{"formula": "YGe2", "sg": "I41/amd, no. 141", "xc": "HSE06", "computed band gap [eV]": 0.00, "experiment": "band gap = 0 eV (Cc (tetragonal), a metal, no gap)"}
{"formula": "Nb3V3Ru2", "sg": "Amm2", "case": "1 + 1 superlattice", "xc": "optB88-vdW", "remark": "doubtful: it includes the strain energy of another functional's geometry", "formation energy [eV/atom]": -0.19}